Simulation summary

## Pt2SiGe2 [Cm]
PET-OMat-S (machine-learned potential) results
remark: without LO-TO splitting
highest-frequency Γ mode without LO–TO splitting: 369 cm-1

## CaCuPtSi2 [I-4m2]
r2SCAN results
lowest zone-center optical phonon frequency (negative if imaginary): 95.95 cm-1

## PbSiCSn [P3m1]
PBEsol results
lowest zone-center optical phonon frequency (negative if imaginary): 24.00 cm-1

## NaLa2AgTe4 [P2/m]
PBEsol results
remark: doubtful
CBM effective mass: 0.47 m0

## MgPt2In [I4/mmm], (001) biaxial strain, ε = +3%
LDA results
density of states within about 0.2 eV of the Fermi energy: 0.434 states/eV per atom
average Fermi velocity: 6.752 10⁵ m/s
strain energy: 15.37 meV atom⁻¹
⟨σ_∥⟩ (tension positive): 3.403 GPa

## TiZr2S6 [C2/m]
LDA results
volume: 20 Å3/atom

## Cs2SnCl3Br [I4mm]
r2SCAN results
remark: doubtful: two programs disagree under PBEsol
mean electronic dielectric constant ε_∞: 3.569
zero-frequency electronic refractive index (directional average): 1.889

## Ag2Ga2S3Te [C2], (010) biaxial strain, ε = -0.75%
HSE06 results
largest Ag–ligand distance in the first coordination shell: 2.776 Å
(010) out-of-plane strain: 1.002 %

## V3Cr2W7 [Immm], (100) biaxial strain, ε = +3.6%
r2SCAN results
volume: 15 Å3/atom

## TlBiTe2 [R3m]
HISS results
volume: 36 Å3/atom

## NaAuF2 [P21/m]
LDA results
theoretical bandgap energy: 0.0 eV

## Zr2NbN3 [P-3m1]
LDA results
density of states within about 0.2 eV of the Fermi energy: 0.352 states/eV per atom

## chalcopyrite AgAlSe2, -1% axial strain in the [001] direction
HLE16 results
theoretical minimum direct band gap: 2.501 eV
measured: unstrained AgAlSe2 (chalcopyrite, I-42d): band gap = 2.55 eV

## LuNbO4 [Cmc21]
LDA results
reciprocal of the direction-averaged inverse hole effective mass: 1.847 m0

## RhBiSe [P213], fixed RhSbSe cell
r²SCAN+rVV10 results
theoretical minimum direct band gap: 0.852 eV

## PtPd3Mn4 [I4/mmm], -3.6% uniaxial strain along [100], other dimensions held
PBEsol+DMFT results
largest persistent d-electron local moment in the paramagnet: 3.911 Bohr magnetons
maximum instantaneous local moment of a d shell: 4.007 Bohr magnetons

## Sn2SiS3Se3 [P3m1]
r²SCAN+D3(BJ)-ATM results
CBM effective mass: 0.49 m0

## TiIrZnAl [F-43m]
MS0 results
remark: doubtful: the gap is so narrow that the bands may be inverted
CBM effective mass: 1.23 m0

## Hg2Zn2SeS3 [C2]
r2SCAN results
volume: 23 Å3/atom

## BaSrC2O6 [Pm]
WC results
remark: doubtful
CBM effective mass: 1.24 m0

## MgAgScTe3 [Cm]
PBEsol results
remark: doubtful
CBM effective mass: 0.90 m0

## Cs2Mg2PAs [P4mm]
PBEsol results
remark: doubtful
ε_s: 12

## VNbSiGe [Pmm2]
AM05 results
density of states within about 0.2 eV of the Fermi energy: 0.542 states/eV per atom
average Fermi velocity: 4.354 10⁵ m/s

## VTi2Se4Te2 [C2/m]
rVV10 results
density of states within about 0.2 eV of the Fermi energy: 0.553 states/eV per atom
spin polarisation in the vicinity of the Fermi level: 60.30 %
shear modulus (VRH average): 19.30 GPa
Young's modulus (Voigt–Reuss–Hill average): 49.14 GPa
largest atomic spin magnetic moment: 1.307 Bohr magnetons
polycrystalline Poisson's ratio ν (Hill average): 0.273

## TiNbB4 [Pmmm], 1 + 1 superlattice
rVV10 results
theoretical bandgap energy: 0.0 eV

## RbLi2CuSe2 [I4mm]
SCAN+rVV10 results
energy at which optical absorption first reaches 10 per micrometre: 3.486 eV
reflectivity at 589 nm: 14.74 %
optical constant n at 589 nm: 2.246
optical constant k at λ = 589 nm: 0.000
optical constant n at 193 nm: 1.588
optical constant k at λ = 193 nm: 1.484

## Cd2PAt [I-42d]
PBEsol results
volume: 32 Å3/atom

## Zn5SSe2Te2 [R3m]
Stillinger-Weber (force field) results
lowest zone-center optical phonon frequency (negative if imaginary): 42.50 cm-1

## In2Ga3P3Bi2 [R3m], fixed In2Ga3As3Bi2 cell
PBEsol results
lowest zone-center optical phonon frequency (negative if imaginary): 23.55 cm-1

## Cu3In2AlO6 [C2/m]
r2SCAN results
remark: without LO-TO splitting
highest-frequency Γ mode without LO–TO splitting: 707 cm-1

## LaAu2AgZn2 [P-3m1], fixed SrAu2AgZn2 cell
PBEsol results
phonon contribution to the basal-plane electrical resistivity at 300 K: 28.00 uOhm cm
e-ph resistivity at 300 K (I ∥ c): 77.64 uOhm cm
λ_ep: 0.997
electronic MFP λ_e (T = 300 K): 4.107 nm

## Fe2Co [I4/mmm], under 12 GPa
HSE06 results
net spin moment: 2.6 Bohr magnetons per atom